Simulation summary

Compound  Space group  Functional  Remark  Energy relative to the composition-weighted average of AuAsO2 and AgAsO2 in their P21/m forms [meV/atom]
AgAuAs2O4  Pm  PBEsol  doubtful: the cell and its end members may not have kept one structure  -2.926